Simulation summary

| Formula | Symmetry | System | experiment | Theory | Remark | Result |
|---|---|---|---|---|---|---|
| HfTiO4 | Pmma | (100)-oriented surface, d_slab = 7.8 Å | - | DFT (PBE) | doubtful: it includes the strain energy of another functional's geometry | specific surface energy 0.8 J m-2 |
| LaBi2 | Cmce | (110)-oriented surface, d_slab = 6.9 Å | - | DFT (PBEsol) | - | calculated bandgap energy 0.0 eV |
| ilmenite NiTiO3 | R-3 | - | ordered moment = 2.25 μB (ilmenite, for Ni) | DFT (PBE) | - | largest local magnetic moment (spin contribution) 1.519 Bohr magnetons |
| In7As4Sb3 | P1 | substitutional tin impurity at the indium site (Sn_{In}) (site 2 of 4), 1 out of 14 | - | DFT (r2SCAN) | - | lattice parameter a 6.326 angstrom; b 7.758 angstrom; cell length c 10.01 angstrom; average distance from the dopant site to its 4 nearest neighbors 2.736 angstrom; lattice volume change on a per-atom basis 0.970 % |
| TiSnS3Se | P3m1 | substitutional antimony impurity at the sulfur site (Sb_{S}) (site 1 of 3), 1-in-12 doping, with +1.6% equibiaxial strain parallel to (0001) | - | PBE+D3(BJ) | - | lattice parameter a 3.615 angstrom; cell length c 11.60 angstrom; average distance from the dopant site to its 3 nearest neighbors 2.939 angstrom; lattice volume change on a per-atom basis 1.427 % |
| LiC12 | P6/mmm | two-dimensional (2D) nanosheet, number of layers: 2 | - | PBE+D3(BJ) | - | work function φ 3.3 eV |
| PdAu3 | - | (111)-cut slab, thickness ≈ 9 Å, Fe substituted for the outermost Au | - | DFT (PBEsol) | doubtful | near-Fermi-level density of states (DOS, window half-width ≈ 0.2 eV) 0.743 states/eV per atom |
| In4Sb3As | P-43m | - | - | PBE+rVV10L | - | calculated electronic gap between occupied and empty levels 0.000 eV |
| CaMg2Sb2 | - | (0001)-cut slab, thickness ≈ 8 Å, Cd substituted for the outermost Mg | - | DFT (PBE) | - | electron affinity χ 3.4 eV |
| Si3N4 | - | (0001)-cut slab, thickness t ≈ 7 Å | - | DFT (r2SCAN) | - | electron affinity χ 3.6 eV |
| TiS | P-6m2 | (11-20) surface, 9.8 Å film | - | SevenNet-l3i5 (machine-learned potential) | - | specific surface energy 1.4 J m-2 |
| Ga6As2PSb3 | P31m | - | - | DFT (PBE) | - | calculated bandgap energy 0.0 eV |
| MoAl2 | Cmmm | (010) surface, 18.2 Å film | - | DFT (PBE) | - | specific surface energy 1.8 J m-2 |
| PdTeSe | P3m1 | (11-20)-oriented surface, d_slab = 5.9 Å | - | DFT (PBEsol) | - | near-Fermi-level density of states (DOS, window half-width ≈ 0.2 eV) 0.310 states/eV per atom |
| Sb2SeTe2 | - | sheet | - | DFT (PBEsol) | - | lattice parameter a 4.152 angstrom; b 7.207 angstrom; mean distance to the closest neighbouring atom 2.930 angstrom; thickness excluding van der Waals radii 7.214 angstrom; mean Se–neighbor distance (3 nearest neighbors) 2.800 angstrom |
| AlInGa6As8 | Pm | - | - | DFT (PBE) | - | volume 24 A^3/atom |
| breithauptite (NiSb) | P6_3/mmc | substitutional germanium impurity at the antimony site (Ge_{Sb}), 1 out of 16 | - | vdW-DF-cx | doubtful: it includes the strain energy of another functional's geometry | substitution energy E_sub 0.1 eV |
| Ge6SiC | P3m1 | substitutional indium impurity at the germanium site (In_{Ge}) (site 3 of 6), 1 out of 24 | - | DFT (PBEsol) | - | near-Fermi-level density of states (DOS, window half-width ≈ 0.4 eV) 0.147 states/eV per atom |
| W4Ge3Si5 | Cm | neutral germanium monovacancy (V_{Ge}) (site 1 of 3), supercell of 36 atoms | - | DFT (PBEsol) | - | near-Fermi-level density of states (DOS, window half-width ≈ 0.4 eV) 0.288 states/eV per atom |
| Fe3Pt | - | (111)-cut slab, thickness ≈ 11 Å, Mn substituted for the outermost Fe | - | DFT (PBEsol) | - | near-Fermi-level density of states (DOS, window half-width ≈ 0.2 eV) 1.245 states/eV per atom; spin polarisation near the Fermi level -37.24 %; largest local magnetic moment (spin contribution) 3.339 Bohr magnetons |
| HfZrGe2O8 | I-4 | neutral oxygen monovacancy (V_{O}) (site 1 of 2), supercell of 24 atoms | - | DFT (PBE) | - | largest atomic shift in the host crystal 0.321 angstrom |
| Au2InGa2 | P63/mmc | Al substituting for In, 1 in 6 | - | DFT (r2SCAN) | - | near-Fermi-level density of states (DOS, window half-width ≈ 0.4 eV) 0.301 states/eV per atom |
| Ca2N | R-3m | - | a = 3.638 Å (anti-CdCl2 type) | DFT (PBE) | - | lattice parameter a 3.612 angstrom; cell length c 19.25 angstrom; D_calc 2.157 g/cm3; mean distance to the closest neighbouring atom 2.433 angstrom; smallest interatomic separation 2.433 angstrom |
| GaAlNAs | P3m1 | (11-20) surface, 5.3 Å film | - | PBEsol+D3 | doubtful: it includes the strain energy of another functional's geometry | specific surface energy 0.7 J m-2 |